crystal; symmetry; case; functional; remark; result
BaSiN₂; Cmce, No. 64; antisite N on the Si sublattice (N(Si)); r2SCAN with HSE06 band edges; -; "no. of unpaired electrons for defect charge +1 0.00; no. of unpaired electrons for defect charge 0 1; no. of unpaired electrons for defect charge -1 0.00"
CaSc₂S₄; Pnma, No. 62; interstitial Sc (Scᵢ); r2SCAN with HSE06 band edges; further charges may be stable; "no. of unpaired electrons for defect charge +3 0.00; no. of unpaired electrons for defect charge +2 1; no. of unpaired electrons for defect charge +1 2"
Li₇NbO₆; R3, No. 146; substitutional F on the O site (F(O)), site 9b, x/a = 0.05, y/b = 0.68, z/c = 0.1; r2SCAN with HSE06 band edges; The perfect crystal gains by a distortion that a defect or a carrier set off in another calculation, so it is probably unstable at 0 K, and these numbers are for the undistorted form; "no. of unpaired electrons for defect charge +1 0.00; no. of unpaired electrons for defect charge 0 1"
TiSn₂O₄; P4₂/mbc, No. 135; O vacancy (V(O)), Wyckoff position 8g (0.34, 0.84, 0.25); r2SCAN with HSE06 band edges; further charges may be stable; "no. of unpaired electrons for defect charge +2 0.00; no. of unpaired electrons for defect charge +1 1"
2H delafossite AgAlO₂; -; O vacancy (V(O)); r2SCAN with HSE06 band edges; further charges may be stable; "no. of unpaired electrons for defect charge +2 0.00; no. of unpaired electrons for defect charge +1 1; no. of unpaired electrons for defect charge 0 0.00"
YAG (Y₃Al₅O₁₂); Ia3̄d, No. 230; O vacancy (V(O)); r2SCAN with HSE06 band edges; further charges may be stable; "no. of unpaired electrons for defect charge +2 0.00; no. of unpaired electrons for defect charge +1 1; no. of unpaired electrons for defect charge 0 0.00"
Bi₃In₅S₁₂; C2/m, No. 12; antisite S on the In sublattice (S(In)), Wyckoff position 2a (0, 0, 0); r2SCAN with HSE06 band edges; -; "no. of unpaired electrons for defect charge +1 0.00; no. of unpaired electrons for defect charge 0 1; no. of unpaired electrons for defect charge -1 0.00"
kesterite Ag₂ZnGeS₄; I4̄, No. 82; S vacancy (V(S)); r2SCAN with HSE06 band edges; -; "no. of unpaired electrons for defect charge +2 0.00; no. of unpaired electrons for defect charge +1 1; no. of unpaired electrons for defect charge 0 0.00"
RbLaW2O8; C2/m; W on La's site; r2SCAN with HSE06 band edges; -; "no. of unpaired electrons for defect charge +3 0.00; no. of unpaired electrons for defect charge +2 1; no. of unpaired electrons for defect charge +1 2; no. of unpaired electrons for defect charge 0 3; no. of unpaired electrons for defect charge -2 3; no. of unpaired electrons for defect charge -3 2"
Ba₄TiN₄; P1̄, No. 2; substitutional O on the N site (O(N)), Wyckoff 2i, at 0.46 0.18 0.13 in direct coordinates; r2SCAN with HSE06 band edges; -; "no. of unpaired electrons for defect charge +1 0.00; no. of unpaired electrons for defect charge 0 1"
SrY₂Si₃O₁₀; P1̄, No. 2; substitutional N on the O site (N(O)), Wyckoff 2i, at 0.24 0.89 0.49 in direct coordinates; r2SCAN with HSE06 band edges; -; "no. of unpaired electrons for defect charge +2 1; no. of unpaired electrons for defect charge +1 0.00; no. of unpaired electrons for defect charge 0 1; no. of unpaired electrons for defect charge -1 0.00"
Mg₃CdTe₄; P4̄m2, No. 115; substitutional In on the Cd site (In(Cd)); r2SCAN+rVV10 with HSE06 band edges; -; "no. of unpaired electrons for defect charge +1 0.00; no. of unpaired electrons for defect charge 0 1; no. of unpaired electrons for defect charge -1 0.00"
NdBi₂O₄I; P4/mmm, No. 123; substitutional Sn on the Bi site (Sn(Bi)); r2SCAN with HSE06 band edges; -; "no. of unpaired electrons for defect charge +1 0.00; no. of unpaired electrons for defect charge 0 1; no. of unpaired electrons for defect charge -1 0.00"
CsSi(P2O7)F; P21; S on F's site; r2SCAN with HSE06 band edges; further charges may be stable; "no. of unpaired electrons for defect charge +3 0.00; no. of unpaired electrons for defect charge +1 0.00; no. of unpaired electrons for defect charge 0 1; no. of unpaired electrons for defect charge -1 0.00"
changchengite (BiIrS); -; Ir vacancy (V(Ir)); r2SCAN with HSE06 band edges; -; "no. of unpaired electrons for defect charge +1 0.00; no. of unpaired electrons for defect charge 0 1; no. of unpaired electrons for defect charge -1 0.00; no. of unpaired electrons for defect charge -2 1; no. of unpaired electrons for defect charge -3 0.00"
MgZnSe₂; Cm, No. 8; Zn vacancy (V(Zn)), Wyckoff position 2a (0.75, 0, 0.25); r2SCAN+rVV10 with HSE06 band edges; -; "no. of unpaired electrons for defect charge +2 0.00; no. of unpaired electrons for defect charge -1 1; no. of unpaired electrons for defect charge -2 0.00"
MgTa₂O₆; P4₂/mnm, No. 136; H in an interstitial position (Hᵢ); r2SCAN with HSE06 band edges; -; "no. of unpaired electrons for defect charge +1 0.00; no. of unpaired electrons for defect charge 0 1; no. of unpaired electrons for defect charge -1 0.00"
ZnAs2; P43212; Ge on As's site, site 8b at 0.17 0.69 0.45; r2SCAN with HSE06 band edges; further charges may be stable; "no. of unpaired electrons for defect charge 0 1; no. of unpaired electrons for defect charge -1 0.00"
C₁₃H₂₀N₂O; P1̄, No. 2; substitutional Cl on the O site (Cl(O)); r2SCAN+rVV10 with HSE06 band edges; -; "no. of unpaired electrons for defect charge +1 0.00; no. of unpaired electrons for defect charge 0 1; no. of unpaired electrons for defect charge -1 0.00"
InAl₂As₃; Cc, No. 9; substitutional Sn on the In site (Sn(In)); r2SCAN+rVV10 with HSE06 band edges; -; "no. of unpaired electrons for defect charge +1 0.00; no. of unpaired electrons for defect charge 0 1; no. of unpaired electrons for defect charge -1 0.00"
Zn₄Se₃S; P4̄3m, No. 215; substitutional Li on the Zn site (Li(Zn)); r2SCAN with HSE06 band edges; further charges may be stable; "no. of unpaired electrons for defect charge 0 1; no. of unpaired electrons for defect charge -1 0.00"
B-Ta₂O₅; C2/c, No. 15; substitutional Pt on the Ta site (Pt(Ta)); r2SCAN with HSE06 band edges; -; "no. of unpaired electrons for defect charge +2 3; no. of unpaired electrons for defect charge +1 2; no. of unpaired electrons for defect charge 0 1; no. of unpaired electrons for defect charge -1 0.00; no. of unpaired electrons for defect charge -2 1; no. of unpaired electrons for defect charge -3 0.00"
BaAu2P4; Fddd; C on P's site; r2SCAN with HSE06 band edges; -; "no. of unpaired electrons for defect charge +1 0.00; no. of unpaired electrons for defect charge 0 1; no. of unpaired electrons for defect charge -1 0.00"